First-principles data

With r2SCAN on r2SCAN+rVV10 geometries, we obtain for a surface Cu atom (bonded to 9 Cu, and to Si of the adsorbate; level with the adsorbate-free surface's top heavy atom; one of 2 alike) beside reacted SiMe2Cl2 (split into C2H6ClSi (on Cu) and Cl (on Cu)) on pristine copper (111) substrate (coverage 1.14 per nm²) (remark: other products may be lower) a Bader charge on Cu in the ground state of -0.02 e, a QTAIM charge of Cu in the presence of the core hole, including the hole's charge of 0.48 e and an initial-state Cu 2p3/2 CLS range over like atoms (max − min) of 0.09 eV.